| crystal | case | functional | remark | binding energy of the occupied level numbered 7 from the HOMO, degenerate sets counted once [eV] | binding energy of the occupied level numbered 8 from the HOMO, degenerate sets counted once [eV] | binding energy of the occupied level numbered 9 from the HOMO, degenerate sets counted once [eV] | binding energy of the occupied level numbered 10 from the HOMO, degenerate sets counted once [eV] | binding energy of the occupied level numbered 11 from the HOMO, degenerate sets counted once [eV] |
|---|---|---|---|---|---|---|---|---|
| gaseous AlCl2(PH3) | name: dichloro(phosphine)aluminium | G0W0@ωB97X-D3(BJ)//ωB97X-D3(BJ) | not checked against measurements | 14.6 | 15.0 | 15.6 | 22.7 | 24.3 |